DFT results

| Crystal | Symmetry | Case | Method | Remark | Result |
|---|---|---|---|---|---|
| Hf₄InC₂As | P6̄m2, hexagonal | neutral native In interstitial, 32-atom cell, from the pure elements | SCAN+rVV10 | doubtful: it includes the strain energy of another functional's geometry | E_f 1.6 eV |
| LuSbI₆ | C2, monoclinic | - | r2SCAN+D3(BJ) | - | enthalpy of formation -1.2 eV per atom |
| Ti3MoC3N | Cm | - | PET-OMAD-S (machine-learned potential) | - | average volume per atom 10 Å³/atom |
| Ti₃Ru₂Pt (110) | P4/mmm, tetragonal | 8.8 Å film | r2SCAN+SOC | doubtful: it includes the strain energy of another functional's geometry | specific surface energy 2.0 J/m^2 |
| VWMoGe₆ (100) | Fmm2, orthorhombic | 9.3 Å film | r2SCAN | - | specific surface energy 1.7 J/m^2 |
| TaNbGe4 | C2/m | - | PBEsol | - | lowest optical-branch frequency at the BZ center (negative for an imaginary mode) 132.9 cm-1 |
| Rh₂Pd (100) | I4/mmm, tetragonal | 5.4 Å film | SOGGA | - | work function φ 4.8 eV |
| Fe₆Co₂PdNi₃ | P2/m, monoclinic | neutral Ni-on-Fe antisite (next to 3 Co, 4 Fe, 3 Ni and 2 Pd), 24-atom cell, from the pure elements | PBEsol | - | E_f -0.2 eV |
| Ba₂MgCu₃As₄ | P4̄m2, tetragonal | - | r2SCAN+rVV10+SOC | - | mean density of states in a window of roughly ±0.4 eV centred on EF 0.213 states/eV per atom |
| Hf₃ZrS₂Se₆ | Cm, monoclinic | neutral vacant Se site (site 2 of 4), 36-atom cell, from the pure elements | HSE06+D3(BJ) | doubtful: it includes the strain energy of another functional's geometry | E_f 4.1 eV |
| Hf₅Al₁₁ | P4mm, tetragonal | neutral vacant Al site (site 4 of 7), 32-atom cell | rev-vdW-DF2 | - | mean density of states in a window of roughly ±0.4 eV centred on EF 0.395 states/eV per atom |
| Cd4SSe2Te | Amm2 | - | PBEsol | - | average volume per atom 29 Å³/atom |
| CsRbAg6S4 | C2/m | - | PBEsol | - | bulk modulus K 13 GPa |
| GeSi₄C₄Sn | Cm, monoclinic | neutral C-on-Si antisite (4-fold site), 30-atom cell, from the pure elements | rev-vdW-DF2 | doubtful: it includes the strain energy of another functional's geometry | E_f 3.7 eV |
| PtTe₅ (100) | P2/m, monoclinic | 15.3 Å film | HISS | - | work function φ 5.3 eV |
| CrAl | Pnma | (010) surface, 8.3 Å film | PBEsol | doubtful | maximum site-projected spin moment 2.057 μB |
| Ga₂S₂Te | I4₁md, tetragonal | - | WC | - | average volume per atom 25 Å³/atom |
| magnesium orthosilicate (Mg₂SiO₄) | Fddd, orthorhombic | (001) facet, 13.5 Å film | AM05 | - | electron affinity (EA) 3.1 eV |
| Hf₃Pt₂NiAl₃ | P6̄2m, hexagonal | - | MACE-MPA-0 (machine-learned potential) | - | average volume per atom 17 Å³/atom |
| cubic antiperovskite Ca3GeO | Pm-3m | Ti substituting for Ca, 1 in 24 | mBEEF | doubtful: it includes the strain energy of another functional's geometry | energy of substitution 1.9 eV |
| MgZn₂N₂ (101̄1) | P3̄m1, trigonal | 5.1 Å film | optPBE-vdW | doubtful: it includes the strain energy of another functional's geometry | specific surface energy 0.9 J/m^2 |
| BiTeS | C2/m | (001) surface, 11.3 Å film | r2SCAN | doubtful: it includes the strain energy of another functional's geometry | specific surface energy 0.2 J/m^2 |
| CaBiSbO₄ | Cm, monoclinic | - | PBEsol | - | bulk modulus K 48 GPa |
| ordered CdSe₀.₆Te₀.₄ (100) | I4̄m2, tetragonal | 4.4 Å film | HISS | - | electron affinity (EA) 3.4 eV |